Simulation summary

## the reaction HI* → H* + I* on Ru(0001) precovered with 1.3 dmpd per nm², 1.59 nm² cell, dmpd: 2,4-dimethylpentadienyl
r²SCAN+rVV10//rev-vdW-DF2 results
remark: the same calculation in rev-vdW-DF2 missed its lab check on clean surfaces' barriers; the saddle is mainly another motion than the bond's breaking
E<sub>a</sub> of the reverse step, with the products adsorbed apart as the reference: 2.77 eV

## splitting of surface-bound CH<sub>3</sub>CH<sub>2</sub>I into surface-bound CH<sub>3</sub>CHI and one hydrogen adatom on rhodium (111) precovered with methylcyclopentadienyl at an areal density of 1.9 nm⁻², surface cell area 1.57 nm²
r²SCAN+rVV10//rev-vdW-DF2 results
remark: the same calculation in rev-vdW-DF2 missed its lab check on clean surfaces' barriers; an adsorbed state may be short-lived; only an estimate, as no saddle converged; the slab's lower magnetic state isn't used; further bonds break past the saddle; the top lies below the separated reactants or products
E<sub>a</sub> of the reverse step, with the products adsorbed apart as the reference: -0.15 eV

## reaction H2O* + O* → 2 OH* on Si-terminated Mo3Si(110) precovered with 11.8 O per nm², surface cell area 1.35 nm²
r²SCAN+rVV10//rev-vdW-DF2 results
remark: the same calculation in rev-vdW-DF2 missed its lab check on clean surfaces' barriers; the surface itself rearranges; the layer has a lower arrangement that the search missed; the layer rearranges into a higher form than its reference, and a lower one may exist; the top lies below the separated reactants or products
E<sub>a</sub> of the reverse step, with the products adsorbed apart as the reference: 0.81 eV

## NH<sub>3</sub>* dissociation to NH<sub>2</sub>* + H* on NH/Ir(211) with 9.1 NH species/nm², surface cell area 1.09 nm²
optB88-vdW//rev-vdW-DF2 results
remark: the same calculation in rev-vdW-DF2 missed its lab check on clean surfaces' barriers; the layer rearranges into a higher form than its reference, and a lower one may exist
E<sub>a</sub> of the reverse step, with the products adsorbed apart as the reference: 0.89 eV

## the reaction Si2H6* → SiH3SiH2* + H* on Si-terminated C54-TiSi2(111) precovered with 5.9 I per nm², 1.36 nm² cell
r²SCAN+rVV10//rev-vdW-DF2 results
remark: the same calculation in rev-vdW-DF2 missed its lab check on clean surfaces' barriers; the surface itself rearranges; the layer rearranges into a higher form than its reference, and a lower one may exist; the layer has a lower arrangement that the search missed
E<sub>a</sub> of the reverse step, with the products adsorbed apart as the reference: 0.81 eV

## Si<sub>3</sub>H<sub>8</sub>* → SiH<sub>3</sub>SiH<sub>2</sub>* + SiH<sub>3</sub>* on tetragonal MoSi<sub>2</sub>(112) (Si-terminated) with 1.8 C<sub>6</sub>H<sub>6</sub>/nm² preadsorbed, surface cell area 1.65 nm²
r²SCAN+rVV10//rev-vdW-DF2 results
remark: the same calculation in rev-vdW-DF2 missed its lab check on clean surfaces' barriers; an adsorbed state may be short-lived; only an estimate, as no saddle converged
E<sub>a</sub> of the reverse step, with the products adsorbed apart as the reference: 1.83 eV

## loss of one O atom from adsorbed MoO<sub>2</sub> to the Mo(110) surface, leaving MoO* and O*, at a carbon precoverage of 7.1 atoms per nm², surface cell area 1.12 nm²
optB88-vdW//rev-vdW-DF2 results
remark: the same calculation in rev-vdW-DF2 missed its lab check on clean surfaces' barriers; the surface itself rearranges; the layer rearranges into a higher form than its reference, and a lower one may exist; the layer rearranges into a lower form than its reference; the layer has a lower arrangement that the search missed; the search may have missed a lower arrangement of the layer; may include a further rebuilding of the surface
E<sub>a</sub> of the reverse step, with the products adsorbed apart as the reference: 2.10 eV

## Cl loss from adsorbed NiCl<sub>2</sub> to give NiCl* and Cl* on the Al/Ni termination of NiAl(110) after preadsorption of 12.8 H atoms nm⁻², surface cell area 0.94 nm²
optB88-vdW//rev-vdW-DF2 results
remark: the same calculation in rev-vdW-DF2 missed its lab check on clean surfaces' barriers; the barrier may be too high, as the path starts above the reactants' lowest state; the saddle has no imaginary mode on a rigid slab; the layer rearranges into a higher form than its reference, and a lower one may exist
E<sub>a</sub> of the reverse step, with the products adsorbed apart as the reference: 0.52 eV
apparent activation energy relative to the gas-phase reactant: -2.60 eV
transition-state energy relative to that on the clean surface, both referenced to the gas phase: 0.26 eV

## the reaction CoCl2* → CoCl* + Cl* on Co/Si-terminated CoSi(100) precovered with 6.8 CH3 per nm², 1.17 nm² cell
r²SCAN+rVV10//rev-vdW-DF2 results
remark: the same calculation in rev-vdW-DF2 missed its lab check on clean surfaces' barriers; the energy of spin polarization is rev-vdW-DF2's; the layer rearranges into a higher form than its reference, and a lower one may exist; the barrier may be too high, as the path starts above the reactants' lowest state; the slab's lower magnetic state isn't used
E<sub>a</sub> of the reverse step, with the products adsorbed apart as the reference: 1.17 eV

## AlH(CH<sub>3</sub>)<sub>2</sub>* → Al(CH<sub>3</sub>)<sub>2</sub>* + H* on the Al-terminated RuAl(100) surface with 6.5 CH<sub>3</sub>/nm² preadsorbed, surface cell area 1.07 nm²
r²SCAN+rVV10//rev-vdW-DF2 results
remark: the same calculation in rev-vdW-DF2 missed its lab check on clean surfaces' barriers; the layer rearranges into a higher form than its reference, and a lower one may exist; an adsorbed state may be short-lived; the barrier may be too high, as the path starts above the reactants' lowest state
E<sub>a</sub> of the reverse step, with the products adsorbed apart as the reference: 1.05 eV

## reaction SiN(CH3)2* → N(CH3)2* + Si* on Ru/Si-terminated CsCl-type RuSi(110) precovered with 14.4 Si per nm², surface cell area 0.97 nm²
r²SCAN+rVV10//rev-vdW-DF2 results
remark: the same calculation in rev-vdW-DF2 missed its lab check on clean surfaces' barriers; the surface itself rearranges; an adsorbed state may be short-lived
E<sub>a</sub> of the reverse step, with the products adsorbed apart as the reference: 0.78 eV

## the reaction SiH3Cl* → SiH3* + Cl* on Si-terminated tetragonal WSi2(112) precovered with 16.9 F per nm², 1.24 nm² cell
rev-vdW-DF2 results
remark: this method missed its lab check on clean surfaces' barriers; the surface itself rearranges; the layer rearranges into a higher form than its reference, and a lower one may exist; the layer has a lower arrangement that the search missed; may include a further rebuilding of the surface
E<sub>a</sub> of the reverse step, with the products adsorbed apart as the reference: 3.15 eV

## adsorbed SiH<sub>3</sub>Cl → adsorbed SiH<sub>3</sub> + adsorbed Cl on Ni/Si-terminated NiSi(111) bearing 1.3 iPr-amd ligands per nm², 1.54 nm² cell, iPr-amd: N,N'-diisopropylacetamidinate
r²SCAN+rVV10//rev-vdW-DF2 results
remark: the same calculation in rev-vdW-DF2 missed its lab check on clean surfaces' barriers; only an estimate, as no saddle converged
E<sub>a</sub> of the reverse step, with the products adsorbed apart as the reference: 1.36 eV
apparent activation energy relative to the gas-phase reactant: -0.47 eV

## the reaction H2* + Cl* → HCl* + H* on Si-terminated PtSi(011) (axes b < a < c) precovered with 6.3 Cl per nm², 1.58 nm² cell
r²SCAN+rVV10//rev-vdW-DF2 results
remark: the same calculation in rev-vdW-DF2 missed its lab check on clean surfaces' barriers; the surface itself rearranges
E<sub>a</sub> of the reverse step, with the products adsorbed apart as the reference: 0.77 eV

## the reaction CH3CHCH2* → CH2CHCH2* + H* on Al/Rh-terminated RhAl(110) precovered with 5.9 Al(CH3) per nm², 1.01 nm² cell
optB88-vdW//rev-vdW-DF2 results
remark: the same calculation in rev-vdW-DF2 missed its lab check on clean surfaces' barriers; the surface itself rearranges; an adsorbed state may be short-lived; the layer rearranges into a higher form than its reference, and a lower one may exist
E<sub>a</sub> of the reverse step, with the products adsorbed apart as the reference: 1.46 eV

## SiH<sub>2</sub>Cl<sub>2</sub>* → SiH<sub>2</sub>Cl* + Cl* on the Si-terminated NbSi<sub>2</sub>(10-12) surface with 3.9 N(CH<sub>3</sub>)<sub>2</sub>/nm² preadsorbed, surface cell area 1.53 nm²
optB88-vdW//rev-vdW-DF2 results
remark: the same calculation in rev-vdW-DF2 missed its lab check on clean surfaces' barriers; the surface itself rearranges; the barrier may be far too high, as the path may not begin at the reactant's lowest pose; the layer rearranges into a higher form than its reference, and a lower one may exist; getting through the layer probably has a higher barrier; the saddle is mainly another motion than the bond's breaking; further bonds break past the saddle
E<sub>a</sub> of the reverse step, with the products adsorbed apart as the reference: 1.36 eV